Calculated properties

* NiSi2 (Fm-3m), Ir migration by the vacancy mechanism, on Ni's site, paired with a vacancy of Ni: RPBE on r2SCAN geometries (remark: the same calculation in r2SCAN missed its lab check; an upper bound) activation energy of diffusion at a fixed vacancy concentration 3.99 eV
* magnesium oxide, point defect Au_Mg, total magnetic moment 2 μB for q = +1 and 1 μB for q = 0: r2SCAN (remark: the spin is unsure) generalized coordinate change ΔQ, charge states +1/0 1.47 amu^½ Å, peak atomic displacement for the +1/0 charge-state pair 0.18 Å
* O-modified TiN(100) (N → 2 O, 2.8 per nm²), initially bare, recoil ejection of TiO3 from the surface, collective outward surface-normal recoil of 19.26 eV on TiO3 with its co-shared ligands, 3 Ti-N and 8 O-Ti substrate bonds, Ti 1.64 Å below the highest atom, 0.71 nm² cell, 0 K, one trajectory: r2SCAN molecular dynamics upward displacement of the TiO3 after 8.57 fs 0.520 Å, upward displacement of the TiO3 after 17.62 fs 1.03 Å, upward displacement of the TiO3 after 27.25 fs 1.50 Å, upward displacement of the TiO3 after 39.85 fs 2.01 Å, upward displacement of the TiO3 after 54.91 fs 2.50 Å, upward displacement of the TiO3 after 76.51 fs 3.06 Å
* Cu (Fm-3m), ordered alloy with Pd on 1 of 16 Cu sites, neutral Cu15Pd cell of symmetry Im-3m, in tension along [110], other stresses relaxed: r2SCAN ΔV/V_0 at 1% tensile strain 0.3 %, ΔV/V_0 at 2.5% tensile strain 0.7 %, ΔV/V_0 at 5% tensile strain 1.2 %, ΔV/V_0 at 6.2% tensile strain 1.4 %, ΔV/V_0 at 7.5% tensile strain 1.5 %, ΔV/V_0 at 8.8% tensile strain 1.6 %
* pristine Ru(0001), ordered monolayer of the phosphonic acid C12H27O3P (R-PO(OH)2 → RPO3H* + ½ H2, R = dodecyl), molecules packed at 3.17 per nm², 1 to a cell: optB88-vdW on rev-vdW-DF2 geometries (remark: not checked against measurements) average reaction energy per adsorbate (uncoated surface and gas as reference, negative = favourable) -3.33 eV
* bilayer of GaSe-type GaInSe2 (Se-In-Ga-Se from the bottom) on SnSe2 in AbC AbbA stacking, bottom-up stacking notation, uppercase anions, strained into a commensurate 1×1 cell: optB86b-vdW (remark: not checked against measurements; sensitive to the choice of valence shells) interlayer separation measured between the facing planes of atoms 2.999 Å
* Zr–O bond cleavage in Zr(OH)3-OZr(OH)3 (a cluster model of ZrO2) by F⁻ in aqueous solution, extra explicit waters: 4, etchant: 1 M, path: new group binds to the metal first: ωB97M-V/SMD//B3LYP-D4 (remark: this method missed its lab check; the change with temperature is unreliable; the metal has fewer neighbors than in many solids, so may react far more easily than its film; the metal may hold too few waters; ωB97M-V's barriers on metals are below measured ones; forms with a further bridge, which can be much lower, were left out) largest free energy barrier at 80 °C measured from the reactants or any preceding minimum 53.2 kJ mol⁻¹, base-10 logarithm of the per-bond Eyring rate in s⁻¹ at 80 °C and an etchant concentration of 1 mol L⁻¹ 5.0
* non-crystalline In–Ga–Zn oxide with [In]:[Ga]:[Zn] = 1:3:6, Zn atom (bonded to 4 O at 1.92 to 2.06 Å), undefected host, quenched structure no. 8: r2SCAN (remark: such values missed their lab check; a learned potential made the glass) ⁶⁷Zn C_Q -19.7 MHz, quadrupolar asymmetry parameter η_Q 0.69
* a 6-atom Fe cluster on bare rutile TiO2(110), lowest form found, unreacted with the surface: rev-vdW-DF2 (remark: the same calculation in r2SCAN+rVV10 missed its lab check; depends on the slab's thickness) binding energy per atom relative to isolated adatoms (positive = bound) 0.62 eV, energy to remove one atom from the cluster as an isolated adatom 1.19 eV, ΔE per atom relative to bulk metal 1.52 eV, cohesive energy per atom of the adsorbed cluster, including its bonding to the surface, vs. free atoms (positive = bound) 3.51 eV, energy required to break up into separate 4- and 2-atom clusters on the surface 1.66 eV, energy required to break up into separate 3- and 3-atom clusters on the surface 1.78 eV
* OH-terminated amorphous InGaZnO4 (6.9 OH/nm²), reaction O-Hf(C5H5)(NMe2)2* + H2O → O-Hf(C5H5)(NMe2)(OH)* + HNMe2 (co-reactant's ligand exchange; following O-H* + HfCp(NMe2)3 → O-Hf(C5H5)(NMe2)2* + HNMe2; the grafted Hf is bonded to two O of the surface), surface supercell of 1.16 nm²: RPBE//r2SCAN+rVV10 (remark: not checked against measurements; one patch of a glass that a learned potential made) adsorption energy before reaction, E(adsorbed) − E(separated) -0.28 eV, E(separated products) − E(separated reactants) 0.03 eV, reaction energy at the most stable site found, from separated reactants to separated products -1.06 eV, reaction energy from separated reactants to adsorbed products, before desorption -0.56 eV, desorption energy E_des (gaseous product) 0.58 eV
* Si0.5Ge0.5(001) channel strained to Si with HfO2/SiO2 as gate dielectric, Hf atom (bonded to 7 O at 2.07 to 2.30 Å; 4.0 Å into the amorphous HfO2 from the SiO2/HfO2 interface nearest the channel's upper face) in a stack: HSE06 ΔSCF (remark: atoms' shifts narrowly missed their lab check; one small model of the interface; the alloy is an ordered stand-in; a final state kept from drawing electrons into an empty level; the frozen core made Hf's shifts 21% too large in test molecules) Hf 4f chemical shift from the average binding energy in the bulk-like region of the amorphous HfO2 0.07 eV
* niobium disilicide (#180), silver diffusion via vacancies, substitutional on the Nb site, paired with V_Nb: r2SCAN Bader charge on Ag at the saddle point -0.23 e, transition-state silver magnetic moment 0 μ_B, defect relaxation volume in the saddle-point configuration 6.4 Å3, minimum Ag-Si distance at the transition state 2.59 Å, minimum Ag-Nb distance at the transition state 3.02 Å
* 4H-silicon carbide, B_C-Mg_Si associate, on the quasi-cubic site of C and the quasi-cubic site of Si, net spin 1 μB at charge -2 and 0 μB at charge -3: DD-r2SCAN (remark: the pair isn't bound at some charges; such values missed their lab check) vertical photoionisation energy for electron release from charge state -3 0.62 eV, classical (Franck-Condon) emission energy for radiative hole capture at charge -3 2.88 eV
* 1L-SnSe in the SnS-type phase, at -2% strain along the armchair axis with the other axis held, in a form that is relaxed from a start with the two planes slid opposite ways, and the metals close together between the chalcogens, on the polar form's lattice: LDA (remark: not checked against measurements; it has no polar well) total energy minus that of the polar form 367.41 meV per 4-atom cell
* diamond-cubic Ge (Fd-3m), interstitial Mn, at the measured lattice, charge +2, spin 5/2, about Td symmetry, nucleus: Ge with 4 Ge at 2.44 to 2.45 Å, 4.71 Å from the atom with the most spin, mean of 12 alike: PBEsol on HSE06 geometries spin density integrated over the atom's Voronoi cell 0.009 electrons
* hydroxylated alpha-Al2O3 (1-102) carrying 4.1 × 10¹⁴ terminal and 4.1 × 10¹⁴ bridging OH per cm², band of the bend of OH bonded to three Al (the 3rd highest in wavenumber of 4 such; one mode per cell) at the reacting site after the step O-H* + HfCl4 → O-HfCl3* + HCl, simulation cell of 1.2 nm²: rev-vdW-DF2 (remark: such values missed their lab check in r2SCAN+rVV10; the product may have lower forms) harmonic frequency ω 927 cm⁻¹
* non-crystalline In–Ga–Zn oxide with [In]:[Ga]:[Zn] = 3:1:2, O atom (bonded to 3 In and 1 Ga; 3.90 Å from the defect) at interstitial H (charge -1; as a hydroxyl; nearest metals Ga at 2.6 Å, In at 2.7 Å, In at 2.7 Å, Zn at 2.8 Å and Zn at 2.8 Å): r2SCAN (remark: such values missed their lab check; a learned potential made the glass; metals trap two of the electrons, and in HSE06 such forms are almost never as stable as charge +1; includes a lasting rearrangement of the glass; the sign means little, as η is near 1) ¹⁷O QCC (C_Q) 0.96 MHz, quadrupolar asymmetry parameter η_Q 0.93
* dititanium nitride (#136), He bound to the Ti vacancy, He in 3-fold N coordination: r2SCAN He vibrational energy ħω (lowest of three modes, frozen host lattice) 29 meV, energy quantum of the second-highest of the three localised helium vibrations with the host held fixed 62 meV, highest vibrational mode energy ħω of He (host atoms fixed) 86 meV
* AlCTi2 (#194), point defect Na_Ti: r2SCAN (remark: not checked against measurements; a structure wasn't relaxed in its final electronic state) Na impurity formation energy, referenced to bulk Na and bulk Ti 4.48 eV
* non-crystalline In–Ga–Zn oxide with [In]:[Ga]:[Zn] = 1:4:1, O atom (bonded to 3 Ga; 2.59 Å from the defect) at interstitial H (charge -1; as a hydroxyl; nearest metals Ga at 2.4 Å, In at 2.7 Å, Ga at 3.0 Å, Ga at 3.3 Å and Ga at 3.4 Å): LAK on r2SCAN geometries (remark: such values missed their lab check; a learned potential made the glass; metals trap two of the electrons, and in HSE06 such forms are almost never as stable as charge +1; includes a lasting rearrangement of the glass) ¹⁷O QCC (C_Q) 5.82 MHz
* the aqueous oxidation of the Si-H bond of Si-H on the dimer of a nine-atom cage cut from Si(100) and capped with H (a cluster model of silicon) by peracetic acid with HF, 3 further explicit waters, etchant at 1 mol/L, its parts already together, one-step oxidation: ωB97M-V/C-PCM//B3LYP-D4 (remark: this method missed its lab check) ΔG(separated reactants → reactant complex) at 25 °C 25.8 kJ mol⁻¹, ΔG(separated reactants → TS) at 25 °C with Si–O/H–O forming, Si–H/O–O breaking and 4 H transferring 141.1 kJ mol⁻¹, relative Gibbs energy of the post-reaction complex (25 °C, separated reactants as zero) -382.1 kJ mol⁻¹
* the reaction SiH4* + Cl* → SiH3* + HCl* on Si-terminated HfSi(210) (axes b < c < a): harmonic transition-state theory on rev-vdW-DF2 (remark: this method missed its lab check on barriers; the path's real top is probably higher; only an estimate, as no saddle converged; a reactant or product has no intact minimum) log10 of the forward rate constant in site⁻¹ s⁻¹ at 200 °C and unit coverages -6.8, log10 of the forward rate constant in site⁻¹ s⁻¹ at 300 °C and unit coverages -3.2, log10 of the forward rate constant in site⁻¹ s⁻¹ at 400 °C and unit coverages -0.7
* wurtzite BeO (P63mc), F on O's site next to interstitial H, charge 0, Cs symmetry, local vibrational mode: the 3rd highest of 3, a bend or wag of H across its bonds to Be and Be: RPBE at r2SCAN's lattice harmonic frequency ω 1271 cm⁻¹
* gaseous SnCl2(NMe3), name: dichloro(trimethylamine)tin: CCSD(T)//ωB97X-D3(BJ) (remark: not checked against measurements) IE_v 8.88 eV, adiabatic ionization energy (AIE) 8.39 eV, AEA (anion consists of loosely bound fragments) 0.60 eV, vertical detachment energy of the anion (weakly bound fragments) 1.90 eV